DFT results

HfTiO4 (space group P-1) | DFT (r2SCAN) | overpotential for the oxygen evolution reaction (OER) 1.11 V | free energy change from *OH to *O 2.34 eV | OH adsorption free energy 2.13 eV
wolframite-type nickel tungsten oxide, u: Ni 4.4 | r2SCAN+U with 4.4 eV on Ni | overpotential for the oxygen evolution reaction (OER) 1.13 V | free energy change from *OH to *O 2.36 eV | OH adsorption free energy 2.31 eV
ilmenite-type manganese metastannate, u: Mn 4 | r2SCAN+U with 4 eV on Mn | overpotential for the oxygen evolution reaction (OER) 0.97 V | free energy change from *OH to *O 2.20 eV | OH adsorption free energy 1.45 eV
Co₃La₄O₉ (space group Pnma, no. 62), u: Co 4.3 | r2SCAN+U with 4.3 eV on Co | overpotential for the oxygen evolution reaction (OER) 0.70 V | free energy change from *OH to *O 1.93 eV | OH adsorption free energy 0.42 eV